Simulation summary

We ran r²SCAN on cesium lead fluoride (CsPb$_2$F$_5$) (I4/mmm, tetragonal) and found that its directionally averaged hole effective mass (harmonic mean) is 0.884 m_e. When In3Ga5Al2P6As4 (C2) is calculated with r2SCAN+D3(BJ), the directionally averaged hole effective mass (harmonic mean) is 0.205 m_e. When KH2MnPO5 (Pmn21) is calculated with PBEsol+U (remark: not the ground state), the directionally averaged hole effective mass (harmonic mean) is 2.137 m_e and the largest single-site spin moment (m$_{max}$) is 4.676 μ_B. When beryllium copper chloride (BeCu$_2$Cl$_4$) (I-42m, tetragonal) is calculated with r²SCAN, the directionally averaged hole effective mass (harmonic mean) is 2.321 m_e, the shear modulus (VRH average) is 11.84 GPa, the E$_{VRH}$ is 31.71 GPa, the C$_{11}$ is 41.46 GPa, the C$_{12}$ is 21.54 GPa and the C$_{13}$ is 32.05 GPa. We ran SCAN+rVV10 on MgPbSSe (P-6m2, hexagonal) and found that its directionally averaged hole effective mass (harmonic mean) is 0.334 m_e. When Sr2Cu2HfSe5 (C2/m) is calculated with r²SCAN (remark: doubtful: the gap is so narrow that the bands may be inverted), the directionally averaged hole effective mass (harmonic mean) is 0.473 m_e. When NaLi$_4$NBr$_2$ (R-3m, rhombohedral) is calculated with r²SCAN, the directionally averaged hole effective mass (harmonic mean) is 1.129 m_e. We ran GGA-PBEsol on lead titanium oxide (Pb$_2$Ti$_3$O$_8$) (C2/m, monoclinic) and found that its directionally averaged hole effective mass (harmonic mean) is 0.618 m_e, its shear modulus (VRH average) is 40.55 GPa, its E$_{VRH}$ is 106.5 GPa, its Poisson's ratio ν$_H$ in the Hill approximation is 0.313 and its polycrystalline P-wave velocity is 4.793 km s⁻¹. When francium scandium silver chloride (Fr$_2$ScAgCl$_6$) (Fm-3m, cubic) is calculated with HLE16 (remark: doubtful), the directionally averaged hole effective mass (harmonic mean) is 1.244 m_e. When Ba$_2$SrBi$_2$ intermetallic (P-3m1, trigonal) is calculated with LMBJ, the directionally averaged hole effective mass (harmonic mean) is 0.292 m_e. When Ta2O5 (Pbam) is calculated with r²SCAN (remark: doubtful), the directionally averaged hole effective mass (harmonic mean) is 4.714 m_e. We ran GGA-PBEsol on LaY3Hf3ZrO14 (R-3m) (remark: doubtful) and found that its directionally averaged hole effective mass (harmonic mean) is 0.769 m_e. We ran GGA-PBEsol on Mg$_2$InAsN$_4$ (Pmn2$_1$, orthorhombic) (remark: doubtful) and found that its directionally averaged hole effective mass (harmonic mean) is 1.521 m_e. We ran r²SCAN on Sn$_2$OFBr (Cmme, orthorhombic) and found that its directionally averaged hole effective mass (harmonic mean) is 1.511 m_e. We ran r²SCAN on Mg3SeTe2 (Cc) (remark: doubtful) and found that its directionally averaged hole effective mass (harmonic mean) is 0.647 m_e. When magnesium copper indium sulfide (Mg$_2$CuInS$_4$) (I-42m, tetragonal) is calculated with r²SCAN (remark: doubtful), the directionally averaged hole effective mass (harmonic mean) is 0.819 m_e. When GaAl$_4$P$_2$As$_3$ (R3m, rhombohedral) is calculated with LDA, the directionally averaged hole effective mass (harmonic mean) is 0.216 m_e. When SnZnS2 (Cm) is calculated with MS-PBEl (remark: doubtful), the directionally averaged hole effective mass (harmonic mean) is 0.501 m_e. When a sheet of MnS2O6F2 (P-3) (1 layer) is calculated with LDA+U+SOC, the directionally averaged hole effective mass (harmonic mean) is 2.103 m_e, the largest single-site spin moment (m$_{max}$) is 4.667 μ_B and the highest atom-resolved orbital moment m$_L$ in absolute value is 0.001 μ_B. When Sr$_3$SeTe$_2$ (Immm, orthorhombic) is calculated with GGA-PBEsol, the directionally averaged hole effective mass (harmonic mean) is 0.365 m_e, the shear modulus (VRH average) is 23.83 GPa, the E$_{VRH}$ is 59.32 GPa, the Poisson's ratio ν$_H$ in the Hill approximation is 0.244 and the polycrystalline P-wave velocity is 3.806 km s⁻¹. When SrLaAgSTe$_2$ (Cmcm, orthorhombic) is calculated with PBEsol+D3, the directionally averaged hole effective mass (harmonic mean) is 0.533 m_e. When InAl4As4Sb (Imm2) is calculated with EV93, the directionally averaged hole effective mass (harmonic mean) is 0.388 m_e. We ran r²SCAN on Mg$_2$Pb$_2$Se$_3$Te (P1, triclinic) and found that its directionally averaged hole effective mass (harmonic mean) is 0.377 m_e. When an ultrathin sheet of AlPS$_4$ (C2/m, monoclinic) (2L) is calculated with r2SCAN+D4, the directionally averaged hole effective mass (harmonic mean) is 1.073 m_e.